[HSE06] diamond cubic Si (Fd-3m), interstitial Ti, charge +1, spin 3/2, about Td symmetry, nucleus: Si with 4 Si at 2.36 Å, 6.1 Å from the atom with the most spin, mean of 24 alike (remark: the isotropic part lacks core polarization): Si-29 contact hyperfine constant = -1.69 MHz, b(²⁹Si) (A∥ = a + 2b) = -0.19 MHz
[HSE06] 4H-SiC, fluorine replacing carbon complexed with a carbon vacancy (FC–VC), 4H polytype, charge 0, spin 1/2, on the quasi-cubic site of C and the quasi-cubic site of C, about C1 symmetry, nucleus: Si with 4 C at 1.85 to 1.90 Å, 2.9 Å from the atom with the most spin (remark: the isotropic part lacks core polarization): Si-29 contact hyperfine constant = -28.5 MHz, b(²⁹Si) (A∥ = a + 2b) = -1.99 MHz
[DD-PBE0 on HSE06 geometries] beta-Si3N4 (P63/m), hydrogen at an interstitial site (H_i), charge 0, spin 1/2, about C3h symmetry, nucleus: Si with 4 N at 1.73 to 1.74 Å, 2.68 Å from the atom with the most spin, mean of 3 alike (remark: this charge is never the stable one; the isotropic part lacks core polarization): Si-29 contact hyperfine constant = -2.48 MHz, b(²⁹Si) (A∥ = a + 2b) = -0.49 MHz
[DD-PBE0 on HSE06 geometries] α-quartz SiO2 (P3221), B on Si's site next to interstitial H, charge -1, spin 1/2, about C1 symmetry, nucleus: Si with 4 O at 1.58 to 1.63 Å, 2.37 Å from the atom with the most spin (remark: this charge is never the stable one; the isotropic part lacks core polarization): Si-29 contact hyperfine constant = 6.78 MHz, b(²⁹Si) (A∥ = a + 2b) = -0.51 MHz